DFT results

orthorhombic In2AlGaSb3As (Amm2) by PET-OMat-S+D3(BJ) (machine-learned potential) → G_Hill 23.89 GPa, VRH-averaged elastic modulus E 61.74 GPa, isotropic Poisson ratio (VRH) 0.292, empirical Vickers hardness estimate 3.607 GPa, longitudinal sound velocity v_l (polycrystalline) 3.929 km s⁻¹, polycrystalline shear wave velocity 2.128 km s⁻¹
monoclinic Sr6Ru2ZnO12 (C2/m), (001) biaxial strain, ε = +1.5% by PET-OMat-S (machine-learned potential) → cell volume per atom 15 Å^3/atom
orthorhombic Cd4HgSe5 (Imm2), cell parameters taken from Cd4HgS5 by GGA-PBEsol → average distance from each atom to its closest neighbor 2.523 Å, avg. NN distance at the Se site (4 neighbors) 2.526 Å
monoclinic Nb2CoCu (Pm) by TPSS → calculated electronic band gap 0.0 eV
orthorhombic AuScF4 (Cmmm) by PBE+D3(BJ) → lowest zone-center optical phonon frequency (negative if imaginary) -123.3 cm-1
cubic TiPtSi (F-43m), cell parameters taken from HfPtSi by GGA-PBEsol → calculated minimum direct energy gap 1.659 eV
Ta3WO8 (P2/m) by DFT-LDA → density of states within about 0.4 eV of the Fermi energy 0.373 states/eV per atom
rhombohedral GaInO3 (R3c) by GGA-PBEsol → density 6.981 g/cm^3, average distance from each atom to its closest neighbor 1.979 Å, cell parameter a 5.268 Å, unit-cell edge length c 13.81 Å, avg. NN distance at the In site (6 neighbors) 2.184 Å
CuSnO2 (P4mm), at 2 GPa by DFT-LDA → cell volume per atom 13 Å^3/atom
hexagonal NdIr3B2 (P6/mmm), uniaxial ε_[11-20] = +2.4%, ε_⊥ = 0 by DFT-LDA → net magnetic moment μ 0.6 μB per atom
hexagonal NaNbO2 (P63/mmc) by HSE06@PBE → calculated minimum direct energy gap 2.346 eV
hexagonal SrFe3NiB (P6/mmm) by GGA-PBE → enthalpy of formation 0.1 eV atom⁻¹